First-principles data

## wurtzite AlN in P63mc, interstitial N next to interstitial N, charge -1, spin 1/2, about C1 symmetry, nucleus: N with 4 Al at 1.84 to 2.00 Å, 2.32 Å from the atom with the most spin
hybrid DFT (HSE06) results
¹⁴N A-tensor eigenvalue of smallest magnitude: 21.1 MHz
¹⁴N A-tensor eigenvalue of intermediate magnitude: 21.3 MHz
largest-magnitude principal component of the nitrogen-14 hyperfine interaction: 36.9 MHz
core-polarization contribution to the ¹⁴N isotropic hyperfine coupling constant: -4.85 MHz

## beta-trisilicon tetranitride, Ag$_\text{Si}$ center, charge +1, spin 2, about Cs symmetry, nucleus: N with 2 Si at 1.71 Å and 1 Ag at 2.05 Å, 3.08 Å from the atom with the most spin
hybrid DFT (HSE06) results
remark: the ground state is unsure
¹⁴N A-tensor eigenvalue of smallest magnitude: -0.17 MHz
¹⁴N A-tensor eigenvalue of intermediate magnitude: 1.55 MHz
largest-magnitude principal component of the nitrogen-14 hyperfine interaction: 19.0 MHz
core-polarization contribution to the ¹⁴N isotropic hyperfine coupling constant: -7.03 MHz

## h-boron nitride in P6$_3$/mmc, Be$_\text{B}$ center, at the measured lattice, charge 0, spin 1/2, about C2v symmetry, nucleus: N with 3 B at 1.44 to 1.45 Å, 2.45 Å from the atom with the most spin, mean of 2 alike
hybrid DFT (HSE06) results
¹⁴N A-tensor eigenvalue of smallest magnitude: -0.45 MHz
¹⁴N A-tensor eigenvalue of intermediate magnitude: -0.86 MHz
largest-magnitude principal component of the nitrogen-14 hyperfine interaction: 6.97 MHz
core-polarization contribution to the ¹⁴N isotropic hyperfine coupling constant: -2.65 MHz

## wurtzite gallium(III) nitride in P6$_3$mc, As$_\text{N}$–Li$_\text{Ga}$ complex, charge +1, spin 1/2, about C1 symmetry, nucleus: N with 3 Ga at 1.89 to 1.91 Å and 1 Li at 1.93 Å, 2.84 Å from the atom with the most spin
hybrid DFT (HSE06) results
remark: a lower, rearranged state exists
¹⁴N A-tensor eigenvalue of smallest magnitude: 10.9 MHz
¹⁴N A-tensor eigenvalue of intermediate magnitude: 11.0 MHz
largest-magnitude principal component of the nitrogen-14 hyperfine interaction: 25.5 MHz
core-polarization contribution to the ¹⁴N isotropic hyperfine coupling constant: -4.69 MHz